First-principles data

[PBE0-D3(BJ)/SMD//B3LYP-D4] Si–H oxidation in SiH(SiH₃)F–H (Si model cluster) by HO₂⁻(aq), 3 extra explicit H2O, [etchant] = 1 M, multistep oxidation pathway (remark: this method missed its lab check; the change with temperature is unreliable): log10(k_Eyring/s⁻¹) per bond at 80 °C with 1 mol/L etchant = 5.5